First-principles data

r2SCAN run on GaInZnO4 in R3m, rhombohedral, modeled as an ordered structure, oxygen site surrounded by 1 Zn and 3 In atoms finished: distance from O to Zn (the nearest Zn) = 1.97 Å, stretching force constant between O and Zn (the nearest Zn) = 5.5 eV/Å², distance from O to In (the 3 nearest In) = 2.19 Å, stretching force constant between O and In (the 3 nearest In) = 4.4 eV/Å²
HSE06 run on wurtzite ZnO in P63mc finished: distance from O to Zn (the 3 nearest Zn) = 1.98 Å, stretching force constant between O and Zn (the 3 nearest Zn) = 5.6 eV/Å², distance from O to Zn (the 4th nearest Zn) = 1.99 Å, stretching force constant between O and Zn (the 4th nearest Zn) = 5.2 eV/Å²